At the PBEsol level, Y4Ir3Au (P4/mmm) shows a volume of 20.1 Å³ per atom.

According to PET-OMat-S (machine-learned potential), Cd5Mg2Te7 (R3m) (ε_[0001] = -0.8%, uniaxial) has a volume of 35.7 Å³ per atom.

According to MACE-MPA-0 (machine-learned potential), CdHg4SeTe4 (Imm2) has a volume of 35.7 Å³ per atom.

According to MACE-MPA-0 (machine-learned potential), chalcopyrite CdGeAs2 has a volume of 26.3 Å³ per atom.

According to PBEsol, K2MgCl2I2 (I4/mmm) (at 0.5 GPa) has a volume of 30.4 Å³ per atom.

According to r2SCAN, Ru5Ni2Si2Ge2 (P3m1) has a volume of 13.5 Å³ per atom.

According to PBEsol, CaAsF (Cmcm) has a volume of 17.8 Å³ per atom.

At the MACE-MPA-0 (machine-learned potential) level, Sc2GeS4 (C2/m) shows a volume of 21.8 Å³ per atom.

At the PBEsol level, W2CoPtNi2 (P4mm) shows a volume of 12.9 Å³ per atom.

According to optB88-vdW, TaPt6Ga (P4/mmm) has a volume of 15.8 Å³ per atom.

At the r2SCAN level, KLi2LaBr6 (R3) shows a volume of 30.4 Å³ per atom.

At the HSE06 level, MgZn6S6Se (R3m) (at p = 1.5 GPa) shows a volume of 20.4 Å³ per atom.